{"compound": "potassium metaniobate (KNbO₃)", "space_group": "#221", "system": "at 16 GPa", "method": "WC", "computed bandgap [eV]": 1.67}
{"compound": "OsCl4", "space_group": "Cmmm", "system": "+2% biaxial strain in the (001) plane", "method": "LDA", "maximum local spin moment [μB]": 1.131}
{"compound": "Ta₃Nb₂Fe", "space_group": "#65", "system": "spin-polarized, FM", "method": "HSE06", "computed bandgap [eV]": 0.00}
{"compound": "Sc₂FeC₂", "space_group": "#12", "method": "LAK", "magnetic moment [μB/atom]": 0.36}
{"compound": "Ni₅Cu₃", "space_group": "#65", "method": "EAM (force field)", "bulk modulus B [GPa]": 159}
{"compound": "C10H10Fe", "space_group": "P21/c", "system": "at 4 GPa", "method": "HSE06+D3", "computed bandgap [eV]": 4.91}
{"compound": "Co3AgAl4", "space_group": "P3m1", "method": "rVV10", "atomic volume [A^3/atom]": 14.0}
{"compound": "Ca₆Fe₂O", "space_group": "#225", "method": "PBEsol", "computed bandgap [eV]": 0.00}
{"compound": "Cu₄In₂Al₂S₆TeSe", "space_group": "#1", "system": "at 1 GPa", "method": "MACE-MPA-0 (machine-learned potential)", "atomic volume [A^3/atom]": 21.5}
{"compound": "potassium trichloronickelate(II) (KNiCl₃)", "space_group": "#221", "method": "SevenNet-l3i5 (machine-learned potential)", "remark": "not the ground state", "bulk modulus B [GPa]": 38}
{"compound": "LiLa₂AuO₂Se₂", "space_group": "#115", "method": "TM", "conduction-band effective mass [m0]": 0.28}
{"compound": "27R-SiC", "space_group": "R3m", "method": "r²SCAN", "direction-averaged hole mass m_h (harmonic mean) [m0]": 0.600, "experimental value": "SiC (4H, P63mc): hole mass 1 m_e (300 K)"}